Calculated properties

r2SCAN meta-GGA run on Si-doped Σ7 (321)[1̄11] symmetric tilt grain boundary in fcc Rh, energetically preferred site, 0.81 nm² of boundary area per solute atom finished: nearest Rh neighbor distance of the Si solute = 2.36 Å, Q_Bader(Si solute) = 0.92 e, Voronoi atomic volume of segregated Si = 12.8 Å³